Formula, Symmetry, Case, Functional, Remark, Result
AlMe3 adsorbed on amorphous Ta2O5 with 4.7 OH per nm², -, molecularly adsorbed at 0.79 per nm², ωB97M-V//r²SCAN+rVV10, "not checked against measurements; one small patch, and a learned potential made the glass; counts from the monomer, though the vapour can be largely dimers; the surface is metastable, as it has a lower form", "energy of adsorption, negative when adsorption is favorable -1.74 eV"
amorphous InGaZnO4, -, "O atom (of a hydroxyl; neighbours Ga at 1.95 Å (which has 4 O), In at 2.24 Å (6 O), In at 2.57 Å (5 O); H at 0.969 Å; 0.97 Å from the defect) at interstitial H (charge +1; as a hydroxyl; nearest metals Ga at 2.5 Å, In at 2.6 Å, In at 2.8 Å, Zn at 2.8 Å and Ga at 2.8 Å)", r²SCAN with a full core hole, such values missed their lab check; a learned potential made the glass, shift in the O K-edge absorption threshold with respect to the same atom without the defect 2.17 eV; O K-edge XAS centroid shift vs. the same atom in the defect-free structure 0.81 eV
reaction HMe-amd* → Me-amd* + H* on Al/Co-terminated CoAl(110), -, "HMe-amd: N,N'-dimethylacetamidine, Me-amd: N,N'-dimethylacetamidinate", r²SCAN+rVV10//rev-vdW-DF2, not checked against measurements; the slab's lower magnetic state isn't used, reaction energy for separately adsorbed reactants and products -0.63 eV
quartz (silica), "P3₂21, #154", "Cu substituting for Si, charge 0, spin 3/2, about C2 symmetry, nucleus: O with 2 Si at 1.61 to 1.62 Å, 4.23 Å from the atom with the most spin, mean of 2 alike", r²SCAN on HSE06 geometries, -, e²qQ/h for ¹⁷O -4.89 MHz; spin-up minus spin-down electron count in the atom's Voronoi cell 0.041 electrons
the aqueous reaction H2O + Si(OH)(SiH3)3 → Si(OH)2(SiH3)2 + SiH4, -, "undissociated molecules at 1 mol/L in pure water, no explicit solvent", DLPNO-CCSD(T)/CBS//B3LYP-D4 plus ωB97M-V/SMD solvation, checked against only a few measurements, free-energy change ΔG from reactants to products at 25 °C -93.1 kJ/mol
reaction Al(acac)(CH3)* → Al(acac)* + CH3* on Rh(211), -, acac: acetylacetonate, RPBE//rev-vdW-DF2, -, forward activation barrier from the adsorbed reactant 0.08 eV
amorphous In-Ga-Zn oxide (In:Ga:Zn = 3:1:2), -, "In atom (bonded to 6 O; 3.46 Å from the defect) at an O vacancy holding one H (charge -1; as H on metal; the missing O was bonded to 3 In and 1 Zn; nearest metals Zn at 1.7 Å, In at 2.1 Å, In at 2.4 Å, In at 2.5 Å and In at 3.5 Å)", DFT-r2SCAN, "such values missed their lab check, which had only other elements; a learned potential made the glass; it may ionize in a larger cell; metals trap two of the electrons, and in HSE06 such forms are almost never as stable as charge +1", C_Q (e²qQ/h) of ¹¹⁵In 245 MHz; asymmetry parameter η of the electric field gradient tensor 0.19
dissociative ionization of gaseous BiCl by electron impact to form Bi⁺ + Cl + 2 e⁻, -, -, PBE0-D3(BJ)//ωB97X-D3(BJ), not checked against measurements; an atom's spin-orbit lowering may be too small, thermochemical onset at 0 K 10.50 eV
Se-substitutional Mn in freestanding ML 2H-WSe₂, -, -, DFT-HSE06, "such sites, shapes and spins missed their lab check", nearest-neighbour Mn–W distance in charge state +1 2.69 Å; Bader net charge on manganese in charge state +1 0.74 e; nearest-neighbour Mn–W distance in charge state 0 2.68 Å; Bader net charge on manganese in charge state 0 0.66 e; nearest-neighbour Mn–W distance in charge state -1 2.67 Å; Bader net charge on manganese in charge state -1 0.65 e
fluorosilicate glass (SiOF) with 7% F (modelled as Si36F8O68), -, "one Xe atom, at one cell's bottleneck, centred 2.28 Å from the nearest atom of the undisturbed glass, closest contact Xe to O 3.02 Å, at the transition state", r²SCAN+rVV10, the glass is a bond-switching model, net atomic charge on Xe (Bader) 0.06 e; maximum displacement d_max of any glass atom 0.75 Å; deformation energy of the glass 0.63 eV
CaBe2Ge2-type YIr₂Si₂, -, r2SCAN-relaxed structure, LAK, -, areal ballistic conductance for transport normal to the (001) plane 0.230 ×10¹⁵ S/m²; areal ballistic conductance for transport normal to the (100) plane 0.563 ×10¹⁵ S/m²; areal ballistic conductance for transport normal to the (110) plane 0.559 ×10¹⁵ S/m²; areal ballistic conductance for transport normal to the (101) plane 0.535 ×10¹⁵ S/m²; areal ballistic conductance for transport normal to the (111) plane 0.541 ×10¹⁵ S/m²
rutile TiO2 with 1 Ba for Ti and 2 Ta for Ti in 8 formula units, -, "lowest arrangement found, stress-free, space group Cm, the ideal rutile cell's axes a ≤ b, single domain at 0 K and fixed strain", DFT (LDA), the same calculation in r2SCAN+rVV10 missed its lab check; the rutile cell is probably only metastable; the rutile cell is partly reconstructed; undoped rutile TiO2 comes out much too soft, lowest principal static dielectric constant 10.2; intermediate principal static dielectric constant 28.6; static dielectric constant εs (largest principal component) 36.5
the reaction Ru(tmm)(CO)3* → Ru(CH2C(CH)CH2)(CO)3* + H* on Ru(0001), -, tmm: trimethylenemethane, r²SCAN+rVV10//rev-vdW-DF2, this method puts whole depositions too far uphill; a ligand is bound by another atom than usual, reaction energy for separately adsorbed reactants and products -1.00 eV
orthorhombic TiSi₂ (titanium disilicide), "Fddd, #70", "Mo substituting for Ti, a shortest, b intermediate, c longest", DFT-r2SCAN, not checked against measurements, "ΔEf relative to the most stable Mo site (Ti-rich limit set by E_f = 0 for a native defect) 0.00 eV; ΔEf relative to the most stable Mo site (Si-rich limit set by E_f = 0 for a native defect) 0.00 eV; formation energy relative to the most stable Mo site, at the midpoint of the chemical potential range 0.00 eV"
w-GaN:Gd with Gd at 8.33% of cation sites, -, "unstressed, disorder represented by a single Ga₄₄Gd₄N₄₈ quasirandom cell", DFT (LDA), not checked against measurements, thickness-mode electromechanical coupling coefficient kt² 3.3 %
gas-phase ion-pair formation e⁻ + ZnEt(OH) → ZnEt⁺ + OH⁻ + e⁻, -, -, r²SCAN-D4//ωB97X-D3(BJ), not checked against measurements, thermochemical onset at 0 K 9.68 eV